Simulation summary

Task: estimate the PBEsol result for tetragonal MnNi6Cd (P4/mmm, #123).
Answer: N(E) within ~0.4 eV of EF 1.293 states/eV per atom, spin polarization ratio near the Fermi energy -8.44 % and highest spin magnetic moment among all atomic sites 3.007 μ_B

Task: estimate the SOGGA result for monoclinic Li3PTe2Se2 (Pc, #7).
Answer: hole effective mass mh* harmonically averaged over directions 1.062 m0 and energy relative to the composition-weighted average of Li3PSe4 and Li3PTe4 in their Pmn21 forms 4.480 meV per atom

Q: What does EV93 give for tetragonal Tl2ZnF4(100) (I4/mmm, #139) (10.3 Å slab)?
A: The electron affinity is 2.27 eV.

Q: What does HSE06+D3 give for a free-standing 2D crystal of triclinic Re2SSe2Te (P-1, #2) (thickness of 2 layers)?
A: The electron affinity is 3.84 eV.

Q: What does r²SCAN give for the (10-10) surface of ScHf2N3 (P-3m1) (8.2 Å film)?
A: The E_surf is 3.12 J m⁻².

Q: What does r2SCAN+D4 give for rhombohedral Ba2AuN (R-3m, #166)?
A: The atomic volume is 27.9 Å3/atom.

Task: estimate the HSE06 result for the neutral Va_Bi defect in monoclinic Sr2AlBiO6 (P21/c, #14) (40 atoms per supercell).
Answer: theoretical E_gap (HOMO-LUMO) 0.489 eV and highest spin magnetic moment among all atomic sites 0.732 μ_B

Q: What does r2SCAN+SOC give for the neutral Va_Y defect (next to 2 Cu and 5 Pd) in orthorhombic Y4Pd3Cu (Pmm2, #25) (32 atoms per supercell)?
A: The N(E) within ~0.4 eV of EF is 0.660 states/eV per atom.

Q: What does PBEsol give for Bi substituting for Sn in SrSn2 (P-3m1) (1 in 18)?
A: The ΔE_sub is 0.51 eV.

Q: What does HSE06 give for the P_Se defect (next to 1 Ga and 3 Ni) in tetragonal Ni5GaSe8 (I-4m2, #119) (1 of 16 replaced)?
A: The ΔE_sub is 0.19 eV.

Q: What does TASK give for orthorhombic YWN3(010) (Pmc21, #26) (11.8 Å slab)?
A: The electron affinity is 2.74 eV.

Q: What does HSE06 give for the (10-10) surface of Na3Ba3PBi2 (P-62m) (7.2 Å film)?
A: The theoretical minimum direct energy gap is 0.464 eV.

Q: What does r2SCAN+SOC give for cubic CuPtSb(110) (F-43m, #216) (10.7 Å slab) (remark: doubtful: it includes the strain energy of another functional's geometry)?
A: The E_surf is 0.95 J m⁻².

Q: What does r²SCAN give for a (110) film of Ni4Zn (about 12 Å thick ({210} on the underlying cubic axes), with Pt for the outermost Ni)?
A: The magnetic moment is 0.39 μB/atom.

Q: What does MS-PBEl give for the (110) surface of YZrZn2 (P4/mmm) (9.6 Å film)?
A: The N(E) within ~0.2 eV of EF is 0.934 states/eV per atom.

Q: What does SevenNet-0 (machine-learned potential) give for the Fe_Mo defect (site 2 of 3) in orthorhombic WMo3S2Se6 (Pmm2, #25) (1 of 6 replaced) (remark: doubtful: it includes the strain energy of another functional's geometry)?
A: The ΔE_sub is 2.00 eV.